{"formula": "Ni8SiP2", "sg": "P-3", "xc": "r2SCAN meta-GGA", "total magnetic moment per atom [μB/atom]": 0.00}
{"formula": "Ta₂CoSi₂", "sg": "C2/m", "xc": "r2SCAN meta-GGA", "total magnetic moment per atom [μB/atom]": 0.00}
{"formula": "NbGe2", "sg": "P6222", "xc": "r2SCAN meta-GGA", "total magnetic moment per atom [μB/atom]": 0.00}
{"formula": "Sc₅In₂Si", "sg": "I4/mcm", "xc": "r2SCAN meta-GGA", "remark": "the magnetic order is undecided", "total magnetic moment per atom [μB/atom]": 0.08}
{"formula": "Y3Co", "sg": "Pnma", "xc": "r2SCAN meta-GGA", "total magnetic moment per atom [μB/atom]": 0.00}
{"formula": "Y₃CrC₃", "sg": "Cmcm", "xc": "r2SCAN meta-GGA", "total magnetic moment per atom [μB/atom]": 0.08}
{"formula": "La₂SnTe", "sg": "C2/c", "xc": "r2SCAN+rVV10", "total magnetic moment per atom [μB/atom]": 0.00}
{"formula": "AlSiCN", "sg": "P3m1", "xc": "r2SCAN meta-GGA", "total magnetic moment per atom [μB/atom]": 0.00}
{"formula": "selenious anhydride", "sg": "P4₂/mbc", "xc": "r2SCAN+rVV10", "total magnetic moment per atom [μB/atom]": 0.00}
{"formula": "CuGa₃As₂Se₂", "sg": "P4̄m2", "xc": "r2SCAN meta-GGA", "total magnetic moment per atom [μB/atom]": 0.00}
{"formula": "Ba₂GeTe₂Se₂", "sg": "P2₁/m", "xc": "r2SCAN+rVV10", "total magnetic moment per atom [μB/atom]": 0.00}
{"formula": "TaV₂C", "sg": "C222₁", "xc": "r2SCAN meta-GGA", "total magnetic moment per atom [μB/atom]": 0.00}